hexagonal AlCeH2Ir (P63/mmc, hexagonal), neutral C(i), 30-atom simulation cell; PBEsol (remark: doubtful); total spin magnetic moment of the cell 1.888 μ_B
monoclinic ordered In0.625Al0.375N (Pm, monoclinic), neutral Va(In) (site 2 of 4), 32-atom simulation cell; MVS; total spin magnetic moment of the cell 3 μ_B; maximum site-projected spin moment 0.559 μ_B
BaGa2B2O7 (Cmcm), neutral B vacancy, 24-atom cell; LDA; total spin magnetic moment of the cell 2.999 μ_B; maximum site-projected spin moment 0.787 μ_B
tetragonal MoO6Sc2 (P42/mnm, tetragonal), neutral Va(Mo), 36-atom simulation cell; PBEsol (remark: doubtful: the moment doesn't fit the electron count, so bands are partly filled on this k-mesh); total spin magnetic moment of the cell 1.341 μ_B; maximum site-projected spin moment 0.434 μ_B
triclinic Ag2AsCuO4 (P1, triclinic), Cl(O) (site 3 of 4), 1-in-16 replacement; r²SCAN (remark: doubtful); total spin magnetic moment of the cell 1 μ_B; maximum site-projected spin moment 0.622 μ_B
trigonal AlIn5N6 (P3m1, trigonal), neutral Va(In) (site 4 of 5), 36-atom simulation cell; PBEsol; total spin magnetic moment of the cell 2.999 μ_B; maximum site-projected spin moment 0.483 μ_B
Sr3V2O8 (R-3m), Mg substituting for V, 1 in 4; r2SCAN+rVV10; total spin magnetic moment of the cell 3 μ_B; maximum site-projected spin moment 0.740 μ_B
monoclinic ordered In0.5Ga0.5P0.75As0.25 (Pm, monoclinic), Pb(In) (site 1 of 4), 1-in-8 replacement; r2SCAN+rVV10 (remark: doubtful); total spin magnetic moment of the cell 0.185 μ_B; maximum site-projected spin moment 0.035 μ_B
rhombohedral B2Ba2MgO6 (R-3m, rhombohedral), Si(B), 12.5% Si doping; PBEsol; total spin magnetic moment of the cell 0.999 μ_B; maximum site-projected spin moment 0.174 μ_B
cubic FeGaIrTi (F-43m, cubic), Pt(Ir), 1-in-8 replacement; r2SCAN+rVV10 (remark: doubtful); total spin magnetic moment of the cell 1.094 μ_B; maximum site-projected spin moment 1.151 μ_B
3R beta-CCuNS (R3m, rhombohedral), Sb(C), 1-in-8 replacement; r2SCAN+rVV10; total spin magnetic moment of the cell 1 μ_B; maximum site-projected spin moment 0.514 μ_B
NaO (P63/mmc), neutral Cu interstitial, 32-atom cell; MS-B86bl; total spin magnetic moment of the cell 1 μ_B; maximum site-projected spin moment 0.281 μ_B
trigonal ordered Mg2Sn0.5Si0.5O4 (P3m1, trigonal), neutral Va(Mg) (site 2 of 2), 42-atom simulation cell; PBEsol; total spin magnetic moment of the cell 2 μ_B; maximum site-projected spin moment 0.378 μ_B
LiF2H (P63/mmc), neutral H vacancy, 32-atom cell; mBJ; total spin magnetic moment of the cell 1 μ_B; maximum site-projected spin moment 0.499 μ_B
rhombohedral C2CdCoO6 (R-3, rhombohedral), S(O), 1-in-24 replacement; r²SCAN; total spin magnetic moment of the cell 12 μ_B; maximum site-projected spin moment 2.671 μ_B
monoclinic CoGeLi2S4 (Pc, monoclinic), As(S) (site 1 of 4), 1-in-16 replacement; r²SCAN; total spin magnetic moment of the cell 13 μ_B; maximum site-projected spin moment 2.412 μ_B
rhombohedral BiCa2I (R-3m, rhombohedral), neutral Va(I), 28-atom simulation cell; r²SCAN; total spin magnetic moment of the cell 1 μ_B; maximum site-projected spin moment 0.015 μ_B
double perovskite strontium aluminum tantalate (Fm-3m, cubic), Gd(Ta), 1-in-4 replacement; r²SCAN; total spin magnetic moment of the cell 5 μ_B; maximum site-projected spin moment 6.548 μ_B
CuBC4N4 (P-43m), Mo substituting for Cu, 1 in 4; PBEsol; total spin magnetic moment of the cell 1 μ_B; maximum site-projected spin moment 0.231 μ_B
CsTlTe (P3m1), Zn substituting for Tl, 1 in 9; PBEsol (remark: doubtful); total spin magnetic moment of the cell 0.364 μ_B; maximum site-projected spin moment 0.029 μ_B
BaZrAs2O8 (C2/m), Sn substituting for As, 1 in 8; PBEsol; total spin magnetic moment of the cell 1 μ_B; maximum site-projected spin moment 0.570 μ_B
tetragonal CZTSe (I-42m, tetragonal), Co(Cu), 1-in-8 replacement; r2SCAN+rVV10 (remark: doubtful: the moment doesn't fit the electron count, so bands are partly filled on this k-mesh); total spin magnetic moment of the cell 2.445 μ_B; maximum site-projected spin moment 2.236 μ_B
Sc3In2Al3N8 (P2/m), neutral N interstitial, 32-atom cell; r²SCAN; total spin magnetic moment of the cell 1 μ_B; maximum site-projected spin moment 0.219 μ_B
Ca2MgRuO6 (C2/m), neutral Mg-on-Ru antisite, 40-atom cell; r²SCAN; total spin magnetic moment of the cell 2 μ_B; maximum site-projected spin moment 0.556 μ_B